| Formula | Space group | Case | Theory | Remark | Result |
|---|---|---|---|---|---|
| Cu | Fm-3m | free-standing 0.18 nm thick (100) film, 1 atomic layer | r2SCAN | - | electronic density of states at the Fermi energy, N(EF) 0.283 states/(eV atom) |
| two-atom system of uncharged Ne and Se in free space | - | lowest-energy electronic state found | scalar-relativistic r²SCAN | - | energy of the next electron configuration found above the lowest at 2.8 Å separation 0.13 eV; energy of the next electron configuration found above the lowest at 3 Å separation 0.07 eV |
| Rh (rhodium) | Fm-3m | pair of substitutional aluminum (replacing rhodium) and interstitial oxygen atoms, 108-atom host supercell, defects separated by 1.76 Å, no host atom adjacent to both, 3 rhodium atoms next to the oxygen | PBEsol on rescaled r²SCAN geometries | not checked against measurements; the interaction reaches far, so further shells and periodic images may matter | E_bind (> 0 attractive, < 0 repulsive) 0.858 eV |
| unsupported (001) thin film of I41/amd anatase TiO2 with a thickness of 6 metal-atom layers | - | 2×2 cell, with 3 × (O replaced by 2 F) on each face per 57 Å² cell | r²SCAN on r²SCAN+rVV10 geometries | not checked against measurements; these methods wrongly put other TiO2 phases below rutile | energy relative to the bulk rutile (P42/mnm) phase and free HF and H2O at 0 K -181.5 meV per cation; energy of the bulk counterpart above bulk rutile (P42/mnm) -42.5 meV per cation |